Simulation summary

Crystal	Case	Functional	Remark	Result
a-TiO2 slab with 4.1 surface OH per nm²	reaction [C5H7O2]* + Ru(tmm)(CO)3 → [C5H7O2]Ru(tmm)(CO)2* + CO (Ru(tmm)(CO)3 = tricarbonyl(trimethylenemethane)ruthenium) at a full inhibitor layer of acetylacetone (enol) (bound by Hacac + OH* → C5H7O2* + H2O; 2.0 per nm²), less one molecule per cell,, simulation cell cross-section 1.46 nm²	r2SCAN+rVV10	not checked against measurements; one patch of a glass that a learned potential made	ΔE_r for forming the adsorbed products from the non-interacting reactants 1.03 eV; overall energy change of reaction from isolated reactants to isolated products 1.25 eV
α-cristobalite SiO2(101) at a hydroxyl coverage of 4.9 nm⁻² (one OH per silanol Si)	reaction O-SiH3* + H → O-SiH2* + H2 (hydrogen abstraction by a radical; following O-H* + SiH3(NiPr2) → O-SiH3* + HNiPr2; the grafted Si is bonded to one O of the surface), slab area 1.63 nm² per cell	HSE06-D3(BJ)//r2SCAN+rVV10 with a CCSD(T) cluster correction	not checked against measurements	ΔE from infinitely separated reactants to infinitely separated products -0.49 eV; reaction energy from isolated reactants to adsorbed products (before desorption) -0.57 eV; desorption energy E_des of the gaseous product 0.08 eV
a-SiN:H ([H] = 20 at.%, cell composition Si44N62H26)	reaction Si-N + H2S → Si-SH + H-N of one molecule with one Si-N bond, at one 1.79 Å bond picked for a low transition state, with the attacked Si bonded to 1 H and 3 N, and the leaving N to 1 H and 2 Si at angles of 119° and 126° to the bond	r2SCAN on r2SCAN+rVV10 geometries	the same calculation in r2SCAN+rVV10 missed its lab check on reaction energies; the glass is a bond-switching model; includes a lasting rearrangement of the glass	net reaction energy E_rxn (reference: molecule in vacuum and empty glass matrix, negative values favorable) -0.08 eV
reaction MoCp(CO)2(NO)* → MoCp(CO)2* + NO* on Mo(110)	-	rev-vdW-DF2	this method puts whole depositions too far uphill	reaction energy for separately adsorbed reactants and products -0.37 eV
cleavage of fluorine from surface-bound PF3, with PF2 and F both staying adsorbed, on CoSi2(111) terminated by silicon	-	r2SCAN+rVV10//rev-vdW-DF2	not checked against measurements	reaction energy for separately adsorbed reactants and products 0.10 eV
a-HfO2 slab with 6.7 surface OH per nm²	reaction O-H* + SiMe3(NEt2) → O-SiMe3* + HNEt2 (SiMe3(NEt2) = (diethylamino)trimethylsilane), simulation cell cross-section 1.19 nm²	rev-vdW-DF2//r2SCAN+rVV10	not checked against measurements; one patch of a glass that a learned potential made	ΔE_r for forming the adsorbed products from the non-interacting reactants -1.13 eV; overall energy change of reaction from isolated reactants to isolated products -0.66 eV; ΔE_rxn (separated reactants → separated products, surface annealed) -0.76 eV; product desorption energy 0.47 eV
reaction Ti(N(CH3)2)2Cl2* + SiI3* → Ti(N(CH3)2)2Cl* + SiClI3* on Si-terminated C54-TiSi2(111)	-	optB88-vdW//rev-vdW-DF2	this method puts whole depositions too far uphill	reaction energy for separately adsorbed reactants and products 1.45 eV
the reaction N2H4* → 2 NH2* on Ru(0001) precovered with 1.9 (EtCp) per nm²	1.59 nm² cell	rev-vdW-DF2	not checked against measurements	reaction energy for separately adsorbed reactants and products -1.83 eV
bare Co(0001) slab	reaction [C4H7O]* + HfCl4 → Cl* + [C4H7O]HfCl3* at a full inhibitor layer of butanal (bound by butanal → C4H7O* + ½ H2; 6.1 per nm²), less one molecule per cell,, simulation cell cross-section 1.47 nm²	rev-vdW-DF2//r2SCAN+rVV10	not checked against measurements; the reference layer relaxed to a lower form	ΔE_r for forming the adsorbed products from the non-interacting reactants -0.84 eV
bare W(110)	reaction Mo(PhEt)2 → C16H19Mo* + H* (by C-H scission; Mo(PhEt)2 = bis(ethylbenzene)molybdenum) at a full inhibitor layer of ethanol (bound by EtOH → C2H5O* + ½ H2; 6.7 per nm²), less one molecule per cell,, 1.48 nm² cell	optB88-vdW//r2SCAN+rVV10	not checked against measurements; the inhibitors move aside, over an unknown barrier; the reference layer relaxed to a lower form	ΔE_r for forming the adsorbed products from the non-interacting reactants -0.10 eV
otherwise H-covered 4H-SiC(0001)	reaction CH3* + H* → CH4(g) (recombinative desorption) at two neighbouring top atoms (Si-CH3 and Si-H), 0.98 nm² cell	r2SCAN+rVV10	not checked against measurements	energy of reaction including desorption of the gaseous product 3.02 eV; reaction energy (to the adsorbed products, before desorption) 3.32 eV
the reaction chain-C6* → 2 CCC* on Al/Ni-terminated NiAl(110)	chain-C6: a chain of bare carbon atoms	r2SCAN+rVV10//rev-vdW-DF2	not checked against measurements	reaction energy for separately adsorbed reactants and products 0.42 eV
cleavage of hydrogen from surface-bound CH4, with CH3 and H both staying adsorbed, on Al3Ta(110) terminated by aluminum	-	RPBE//rev-vdW-DF2	not checked against measurements	reaction energy for separately adsorbed reactants and products 0.67 eV
clean Si(001)-2x1 with its in-plane lattice constant changed by +3.0%	reaction Pb (adatom) + Si (top layer) → Pb (top layer) + Si (adatom) (an adatom's exchange into the top layer), periodic surface cell, 2.51 nm²	r2SCAN+rVV10	not checked against measurements	reaction energy 0.27 eV
Si(100) (2×1) reconstructed surface with every dimer atom capped by one H	reaction Si-H* + RuCp2 → Si-Ru(C5H5)* + CpH (RuCp2 = bis(cyclopentadienyl)ruthenium), simulation cell cross-section 1.18 nm²	rev-vdW-DF2//r2SCAN+rVV10	not checked against measurements	ΔE_r for forming the adsorbed products from the non-interacting reactants 1.06 eV; overall energy change of reaction from isolated reactants to isolated products 1.68 eV; product desorption energy 0.62 eV
amorphous WO3 with 4.1 OH per nm² (a model of tungsten's native oxide)	reaction [C4H10O3P]* + Ru(tmm)(CO)3 → [C4H10O3P]Ru(tmm)(CO)2* + CO (Ru(tmm)(CO)3 = tricarbonyl(trimethylenemethane)ruthenium) at a full inhibitor layer of butylphosphonic acid (bound by BuPO3H2 + OH* → PC4H10O3* + H2O; 1.4 per nm²), less one molecule per cell,, 1.46 nm² cell	rev-vdW-DF2//r2SCAN+rVV10	not checked against measurements; one patch of a glass that a learned potential made	ΔE_r for forming the adsorbed products from the non-interacting reactants 1.21 eV; overall energy change of reaction from isolated reactants to isolated products 1.40 eV
a-Si3N4 with 4.3 NH2/nm² and 4.3 NH/nm²	reaction NH2* + MeSH → SMe* + NH3 (MeSH = methanethiol), simulation cell cross-section 1.16 nm²	ωB97M-V//r2SCAN+rVV10	not checked against measurements; its edge-sharing tetrahedra may be unusually reactive; one patch of a glass that a learned potential made; the slab has a lower form	ΔE_r for forming the adsorbed products from the non-interacting reactants -0.60 eV; overall energy change of reaction from isolated reactants to isolated products -0.03 eV; product desorption energy 0.57 eV
the reaction cyclo[CH(SiI2)CHCHCHCH]* → (Cp)* + SiI2* on Si-terminated tetragonal MoSi2(112)	-	RPBE//rev-vdW-DF2	not checked against measurements; the surface itself rearranges; a pose with a barely broken bond is lower	reaction energy for separately adsorbed reactants and products 0.20 eV
Si0.5Ge0.5(100)-(2×1), with one H on each dimer atom	etch step F2(g) → F (on a further Si) + F (on its neighbour Ge and the site's own Ge), with the surface's Ge-Ge (the named bond) parted (the first reaction of F2 near the Ge-Ge back bond of (*Ge)2(*SiH)GeH), 1.22 nm² cell	RPBE//r2SCAN+rVV10	not checked against measurements; one random arrangement of the alloy	energy of reaction, separated reactants to product -4.37 eV
the reaction cyclo[CH(O)CH2CH2CHCHCH2CH2CH]* → cyclo[CCH2CH2CH(O)CHCH2CH2CH]* + H* on Rh(111)	-	RPBE//rev-vdW-DF2	not checked against measurements	reaction energy for separately adsorbed reactants and products -0.24 eV
surface reaction Al(N(CH3)2)(ads) + H(ads) → Al(ads) + HN(CH3)2(ads) on Al3Sc(111) with Al/Sc termination	-	RPBE//rev-vdW-DF2	this method puts whole depositions too far uphill	reaction energy for separately adsorbed reactants and products 0.30 eV
the reaction CCHCHCHCC* → CHCHCHC* + C2* on Al-terminated Al3Ti(110)	-	RPBE//rev-vdW-DF2	not checked against measurements	reaction energy for separately adsorbed reactants and products -0.18 eV
fragmentation Ti(CH2)(CH3)(a) → Ti(CH3)(a) + CH2(a) on (210)-oriented TiSi with silicon termination (axis convention b < c < a)	-	optB88-vdW//rev-vdW-DF2	this method puts whole depositions too far uphill	reaction energy for separately adsorbed reactants and products 0.43 eV
bare Cu(111) slab	reaction RuO4 → RuO3* + O* at a full inhibitor layer of methanethiol (bound by MeSH → CH3S* + ½ H2; 6.1 per nm²), less one molecule per cell,, simulation cell cross-section 1.48 nm²	optB88-vdW//r2SCAN+rVV10	not checked against measurements; the inhibitors move aside, over an unknown barrier	ΔE_r for forming the adsorbed products from the non-interacting reactants -1.45 eV
SiI* dissociation to I* and Si* on CoSi(100) with mixed Co/Si termination	-	RPBE//rev-vdW-DF2	not checked against measurements	reaction energy for separately adsorbed reactants and products 0.10 eV
reaction AlF* + H* → Al* + HF* on Al-terminated γ-TiAl(110)	-	RPBE//rev-vdW-DF2	this method puts whole depositions too far uphill	reaction energy for separately adsorbed reactants and products 2.39 eV
SiH3SiH2SiH2* dissociation to SiH2SiH2* and SiH3* on the Si termination of ZrSi2(021) (c < a < b setting)	-	optB88-vdW//rev-vdW-DF2	not checked against measurements	reaction energy for separately adsorbed reactants and products -1.49 eV
the reaction CH3NH2* → CH3NH* + H* on Al/Ir-terminated IrAl(110)	-	r2SCAN+rVV10//rev-vdW-DF2	not checked against measurements	reaction energy for separately adsorbed reactants and products -0.14 eV
fragmentation of surface-bound Mo(NH2)(CO)3 into surface-bound Mo(NH2)(CO)2 and CO on the (001) face of beta-Mo2N terminated by molybdenum and nitrogen	-	optB88-vdW//rev-vdW-DF2	this method puts whole depositions too far uphill; the surface itself rearranges	reaction energy for separately adsorbed reactants and products -0.65 eV
CH3NHC(ads) → CH3NC(ads) + H(ads) on Si-terminated RhSi(011) (MnP type, axes b < a < c)	-	optB88-vdW//rev-vdW-DF2	not checked against measurements	reaction energy for separately adsorbed reactants and products -0.15 eV
the reaction Hf(N(CH3)2)2* → Hf(CH3NCH2)(N(CH3)2)* + H* on Si-terminated HfSi(210) (axes b < c < a)	-	r2SCAN+rVV10//rev-vdW-DF2	this method puts whole depositions too far uphill	reaction energy for separately adsorbed reactants and products 0.03 eV
the reaction Ta((CH3)3CN)(N(CH3)2)2(NH)* → Ta((CH3)3CN)(N(CH3)2)2* + NH* on N-terminated ε-TaN(10-11)	-	RPBE//rev-vdW-DF2	this method puts whole depositions too far uphill	reaction energy for separately adsorbed reactants and products -0.75 eV